Computed values

CH3O adsorbed on ethylbenzene-precovered Mo(110) (1.7 PhEt/nm²), 1.75 nm² cell, PhEt: ethylbenzene by optB88-vdW//rev-vdW-DF2 (remark: the same calculation in rev-vdW-DF2 missed its lab check on clean surfaces; the search may have missed a lower arrangement of the layer; the clean surface's cell may differ in width) → weakening of adsorption relative to the clean surface (positive if weaker) 0.19 eV